{"formula": "GaNb4C3", "sg": "P63/mmc", "case": "+0.8% biaxial strain in the (0001) plane", "xc": "r²SCAN", "ε_zz (z normal to the (0001) plane) [%]": -0.634}
{"formula": "ordered In0.25Al0.75P0.5Sb0.25As0.25", "sg": "Cm", "case": "+1% biaxial strain in the (100) plane", "xc": "HSE", "maximum distance from As to its first-shell neighbors [angstrom]": 2.486, "ε_zz (z normal to the (100) plane) [%]": -0.503}
{"formula": "VPt2S2Se4", "sg": "P-3m1", "case": "spins alternating (0001) planes", "xc": "LDA", "net magnetic moment μ [Bohr magnetons per atom]": 0.00}
{"formula": "V2ScB6", "sg": "P6/mmm", "case": "P6/mmm order with 42% unlike pairs", "xc": "r²SCAN", "formation energy per atom [eV per atom]": -0.84}
{"formula": "PtNi2IrSc2", "sg": "C2/c", "case": "+1.12% shear strain between [001] and [010]", "xc": "r²SCAN", "density of electronic states g(E) within roughly 0.4 eV on either side of the Fermi level [states/eV per atom]": 0.820, "E_strain [meV atom⁻¹]": 0.461, "shear component of the stress tensor [GPa]": 0.864}
{"formula": "BaNiF6", "sg": "R-3m", "xc": "GGA-PBEsol", "mean atomic volume [Å^3/atom]": 13.4}
{"formula": "AgLuSSe", "sg": "C2/m", "xc": "GGA-PBEsol", "remark": "doubtful", "average electron effective mass [m0]": 0.84}
{"formula": "In4Au2Pd", "sg": "R-3m", "xc": "SCAN", "remark": "doubtful: it includes the strain energy of another functional's geometry", "formation energy per atom [eV per atom]": -0.40}
{"formula": "Pd5CrTe", "sg": "P4/mmm", "case": "at 8 GPa", "xc": "HSE", "net magnetic moment μ [Bohr magnetons per atom]": 0.00}
{"formula": "HgAuZr4C2", "sg": "P-6m2", "xc": "r²SCAN", "calculated E_gap [eV]": 0.00}
{"formula": "MnPt2Co3", "sg": "C2/m", "xc": "HSE", "remark": "doubtful: the cell isn't fully relaxed", "mean atomic volume [Å^3/atom]": 14.0}
{"formula": "BaGeBi2", "sg": "Cmcm", "xc": "GGA-PBEsol", "mean atomic volume [Å^3/atom]": 30.8}
{"formula": "LiMgBa6", "sg": "I4/mmm", "xc": "r2SCAN+SOC", "calculated E_gap [eV]": 0.00}
{"formula": "ordered Sn2Se2.5S0.5", "sg": "C2/m", "xc": "GGA-PBEsol", "density of electronic states g(E) within roughly 0.2 eV on either side of the Fermi level [states/eV per atom]": 0.319}
{"formula": "ZrIn2Se3", "sg": "P21/m", "case": "-2.4% biaxial strain in the (010) plane", "xc": "r2SCAN+rVV10", "unit-cell parameter a [angstrom]": 7.957, "b-axis lattice constant [angstrom]": 3.895, "cell parameter along the c axis [angstrom]": 10.19, "D_calc [g cm⁻³]": 5.919, "average nearest-neighbour interatomic distance [angstrom]": 2.767, "shortest In–neighbor distance in the first coordination shell [angstrom]": 2.917}
{"formula": "AuSi4As2", "sg": "C2/m", "xc": "PET-OMat-S (machine-learned potential)", "remark": "without LO-TO splitting", "highest-frequency Γ mode without LO–TO splitting [cm-1]": 454}